DFT results

With DFT (r2SCAN), we obtain for Ti<sub>6</sub>PtZn intermetallic (space group No. 200) a volume of 16.0 Å³/atom. Calculations on Cu<sub>2</sub>(OH)<sub>3</sub>Cl (space group No. 12) with r²SCAN+U yield an electrons per atom (filled shells, Cl 3p) of 5.6 and a band centre from the valence band top (filled shells, Cl 3p) of -1.91 eV. Calculations on the uranium copper phosphide UCu<sub>2</sub>P<sub>2</sub> (space group No. 164) with DFT (r2SCAN) yield a mean interband ε2 from 800 to 2500 nm of 16. With DFT (r2SCAN), we obtain for the calcium cobalt nickel silicide CaCoNiSi<sub>2</sub> (space group No. 119) a bulk modulus of 109 GPa. With DFT (r2SCAN), we obtain for Zr5Ge3 (space group I4/mcm) an absorption of a small sphere in water (400 to 700 nm) of 14 μm²/μm³ and an absorption of a small sphere in water (700 to 1350 nm) of 6.5 μm²/μm³. Calculations on the francium sodium bromide FrNaBr<sub>2</sub> (space group No. 129) with r²SCAN+rVV10 yield a nearest neighbours (Na–Br) of 2.75 Å and a nearest neighbours (Fr–Br) of 3.60 Å. With DFT (r2SCAN), we obtain for Cu6Zn (space group R-3) a formation energy of 0.00 eV/atom. Calculations on C16H18N2O9 (space group P1) with r²SCAN+rVV10 yield a mean Bader basin volume (C) of 9.0 Å³, a mean Bader basin volume (H) of 3.6 Å³, a mean Bader basin volume (O) of 17.7 Å³ and a mean Bader basin volume (N) of 14.3 Å³. Calculations on C<sub>13</sub>H<sub>10</sub>BrClN<sub>2</sub>PdS (space group No. 2) with r²SCAN+rVV10 yield a nearest neighbours (H–C) of 1.08 Å, a nearest neighbours (N–N) of 1.28 Å, a nearest neighbours (N–C) of 1.37 Å, a nearest neighbours (C–C) of 1.38 Å, a nearest neighbours (C–Cl) of 1.73 Å and a nearest neighbours (C–S) of 1.78 Å. Calculations on Y<sub>4</sub>Sb<sub>2</sub>TeSe (space group No. 10) with r²SCAN+rVV10 yield an elastic constant (C46) of 22.9 GPa. With r²SCAN shifted to the HSE06 gap, we obtain for the yttrium mercury osmium oxide Y<sub>2</sub>HgOsO<sub>8</sub> (space group No. 65) a refractive index at long wavelengths of 2.82, an electronic permittivity of 7.97, a refractive index at 589 nm of 3.48, a birefringence at long wavelengths of 0.682, a birefringence at 589 nm of 1.190 and an onset of direct absorption at 1 per μm of 1.50 eV. With DFT (r2SCAN), we obtain for Ba2PtIrN2 (space group Pmmm) an elastic constant (C44) of 34.2 GPa, an elastic constant (C55) of 30.3 GPa and an elastic constant (C66) of 24.0 GPa.